Compound  Space group  Case  Method  Remark  Result
ScZrPd4Ga2  P-6m2  neutral Sc-on-Zr antisite, 32-atom cell  HSE06 hybrid DFT  -  density of states within about 0.4 eV of the Fermi level 0.478 states/eV per atom
CuSn₂  Fm3̄m, no. 225  -  r2SCAN+SOC  -  volume 22.1 Å³ per atom
Ba₂HfOS₃  Immm, no. 71  (010) slab, slab thickness = 10.0 Å  r2SCAN+D3(BJ)  -  ionization potential 4.51 eV
TiWN  I41md  S substituting for N, 1 in 10  HSE06 hybrid DFT  -  density of states within about 0.4 eV of the Fermi level 0.374 states/eV per atom
TaNb2VN4  P3m1  neutral V vacancy, 32-atom cell  GGA-PBEsol  -  density of states within about 0.4 eV of the Fermi level 0.313 states/eV per atom; spin polarisation near the Fermi level 16.96 %; net spin moment of the cell 1.367 μB; largest spin moment on one atom 0.366 μB
YBiO3  R-3  (0001) surface, 19.7 Å film  r2SCAN meta-GGA  -  surface energy 1.16 J/m²
HfRuNiSi2  I-4m2  -  MACE-MPA-0 (machine-learned potential)  -  bulk modulus 193 GPa
Ta2WS6  C2/m  -  rev-vdW-DF2  -  density of states within about 0.4 eV of the Fermi level 0.329 states/eV per atom
Ta₂MoRh₉  P4/mmm, no. 123  neutral antisite Mo on the Ta sublattice, pure-element reservoirs, 48-atom supercell  r2SCAN+SOC  doubtful: it includes the strain energy of another functional's geometry  formation energy 1.82 eV
V₃SiC  Cmcm, no. 63  N-for-C substitution, 1 of 6 replaced  MS-B86bl  doubtful: it includes the strain energy of another functional's geometry  substitution energy -0.94 eV
ordered Sn₀.₅Ge₀.₂₅Si₀.₂₅  P6₃mc, no. 186  -  r2SCAN meta-GGA  -  density of states within about 0.4 eV of the Fermi level 0.195 states/eV per atom
Na₂BaSrB₂O₆  Cm, no. 8  -  GGA-PBEsol  -  density 4.197 g/cm³; mean distance to the nearest neighbour 1.750 Å; lattice constant a 9.368 Å; lattice constant b 5.472 Å; lattice constant c 6.111 Å; β of the conventional cell 101.1 °